First-principles data

crystal & case & functional & remark & minimum interatomic distance between Ru of the adsorbed molecule and H of the inhibitor layer [Å] & elevation of the precursor's Ru above the highest non-hydrogen atom of the undisturbed layer [Å] & adsorbate net charge from Bader analysis [e] \\
\hline
a-SiO2 (4.1 OH/nm²) & bis(ethylcyclopentadienyl)ruthenium adsorbed on a full inhibitor layer of butyl(dimethylamino)dimethylsilane (bound by SiMe2(nBu)(NMe2) + H* → SiC6H15* + C2H7N; 2.1 per nm²), lateral cell area: 1.45 nm² & r2SCAN+rVV10 & one patch of a glass that a learned potential made; the slab has a lower form & 2.97 & -0.4 & 0.02 \\